Calculated properties

VAs [P6_3/mmc] was studied in DFT (PBEsol), where its formation energy per atom equals -0.53 eV atom⁻¹. Within DFT (r2SCAN), an Y2Pd5Si2(112) slab [P4/mmm] is found to have a surface energy per unit area of 1.49 J m⁻². Within hybrid DFT (HSE06), ScOI [P6cc] is found to have a formation energy per atom of -2.64 eV atom⁻¹. Within r2SCAN+U, a TaVO5(100) slab [Pnma] (on: anion) is found to have an energy of adsorption Ead of H bound to an anion of -0.28 eV. NbPdSi [Pnma] was studied in r2SCAN+rVV10, where its theoretical VBM–CBM gap equals 0.00 eV. Within DFT (r2SCAN), LuPtAs [P-6m2] is found to have a theoretical VBM–CBM gap of 0.00 eV. Ta3Ga7Al2 [C2/m] was studied in DFT (r2SCAN), where its volume equals 15.6 Å³ per atom. A neutral missing oxygen atom (v_O) in Nd7ThRu8O24 [Pm] was studied in DFT (r2SCAN) (remark: 4f moments left out), where its M_tot(with vacancy) − M_tot(pristine) equals 0.00 μ_B. Within DFT (r2SCAN), a Zr3FeN(130) slab [Cmcm] is found to have a surface energy per unit area of 1.77 J m⁻². Sc6S7 [P-3] was studied in r2SCAN+rVV10, where its formation energy with respect to competing phases equals 77 meV/atom and its electronic density of states at the Fermi level N(EF) equals 0.40 per eV per atom. a Cr2MnC2(130) slab [Cmcm] (slab: large) was studied in RPBE, where its RPBE ΔE_ads(*H) equals -0.35 eV. La16Au24Al7Pb [Fmm2] was studied in DFT (r2SCAN), where its volume equals 24.4 Å³ per atom. an Y5Ni6(010) slab [Cmmm] was studied in RPBE, where its RPBE ΔE_ads(*H) equals -0.63 eV, its *CO adsorption energy ΔE from RPBE equals -1.81 eV and its difference in adsorption energy (H minus CO) calculated with the RPBE functional equals 1.18 eV. The (130) surface of Zn8Ga4TaSb3N16 [P1] was studied in DFT (r2SCAN), where its surface energy per unit area equals 1.40 J m⁻². Within DFT (r2SCAN), a V6WRu(001) slab [I4/mmm] is found to have a surface energy per unit area of 3.36 J m⁻². Within DFT (r2SCAN), Ca4Lu2O7 [P-1] is found to have a theoretical VBM–CBM gap of 4.29 eV. Within DFT (r2SCAN), Hf10B5Se6 [P-3m1] is found to have a theoretical VBM–CBM gap of 0.00 eV. Within DFT (r2SCAN), Li3Ta8Ru3Ir5Sn3Ge5 [R3m] is found to have a net magnetization of 0.00 Bohr magnetons per atom. CsDyMgSe3 [Cmcm] was studied in hybrid DFT (HSE06) (remark: 4f levels left out), where its theoretical VBM–CBM gap equals 3.33 eV. a Ni3InN(100) slab [Pm-3m] was studied in RPBE (remark: on the NiIn side of (100), C next to Ni, O to In and Ni), where its RPBE activation energy for CO2 dissociation from the gas phase equals 1.07 eV, its RPBE transition-state energy for CO2 dissociation equals 1.07 eV and its RPBE dissociative adsorption energy of CO2 (adjacent fragments) equals 0.50 eV. Ba2CuH4Cl [Ama2] was studied in DFT (r2SCAN), where its net magnetization equals 0.00 Bohr magnetons per atom. Rb2Mg3Mo6O16 [P-3m1] was studied in DFT (r2SCAN), where its shear modulus equals 54 GPa and its Young modulus equals 140 GPa. Ni9AlSi2 [P-3m1] was studied in DFT (r2SCAN), where its formation energy per atom equals -0.43 eV atom⁻¹. LiZnTlGeP4 [I-4] was studied in DFT (r2SCAN), where its ρ equals 4.24 g/cc, its formation energy with respect to competing phases equals 87 meV/atom and its cohesive energy (E_coh) equals 3.06 eV atom⁻¹. Within DFT (r2SCAN), Ru22H3 [P2_1/m] is found to have a volume of 12.4 Å³ per atom. Within DFT (r2SCAN), MnCo4Pt3 [R-3m] is found to have a ρ of 13.79 g/cc, a formation energy with respect to competing phases of 130 meV/atom, a cohesive energy (E_coh) of 5.06 eV atom⁻¹ and an electronic density of states at the Fermi level N(EF) of 0.67 per eV per atom. Within DFT (r2SCAN), Mg2FeCo5As2 [P4/mbm] is found to have a net magnetization of 0.77 Bohr magnetons per atom. BaSe2 [Pa-3] was studied in hybrid DFT (HSE06), where its theoretical VBM–CBM gap equals 2.77 eV. Within hybrid DFT (HSE06), GdAgMg8Hg22Te32 [P-42m] is found to have a theoretical VBM–CBM gap of 0.90 eV. Within DFT (r2SCAN), a KTlTa2Te2O12(103) slab [Imm2] (remark: may be polar) is found to have a surface energy per unit area of 1.24 J m⁻². GeSb2Te5 [C2/m] was studied in r2SCAN+rVV10, where its formation energy per atom equals 0.00 eV atom⁻¹. RbBa2La18Cu32Au6 [R-3m] was studied in DFT (r2SCAN), where its volume equals 23.2 Å³ per atom.